Computed values

Task: estimate the optB88-vdW result for the (101) surface of As2BaIr2 in I4/mmm (15.4 Å thick layer).
Answer: density of states within about 0.2 eV of the Fermi energy 0.393 states/eV per atom

Q: What does DFT-HSE06 give for substitutional Pb on the Sc site (Pb_Sc) in CdSc2Se4 in I4_1/amd (1 out of 8)?
A: The calculated widest band gap in the vicinity of the Fermi level is 0.569 eV and the calculated energy separation between the highest filled and lowest empty states is 0.000 eV.

Q: What does DFT-r2SCAN give for RbK2OsO4 in I-4m2?
A: The maximum local spin moment is 0.472 μB.

Task: estimate the DFT-HSE06 result for the (001) surface of Co5Mn6Pt in Immm (12.1 Å thick layer).
Answer: maximum local spin moment 4.018 μB

Task: estimate the DFT-PBEsol result for the (110) surface of Hf2Zr2VN5 in C2/m (11.9 Å film).
Answer: net magnetic moment μ 0.06 μB/atom

Q: What does DFT-HSE06 give for GeOSc in P4/nmm?
A: The density of states within about 0.2 eV of the Fermi energy is 0.159 states/eV per atom.

Task: estimate the DFT-r2SCAN result for GaO4ScZn in R3m.
Answer: lattice parameter a 3.282 Å and lattice parameter c 25.56 Å

Task: estimate the rev-vdW-DF2 result for Br3ClCo4Se4 in P1 (remark: doubtful: it includes the strain energy of another functional's geometry).
Answer: formation energy per atom -0.51 eV per atom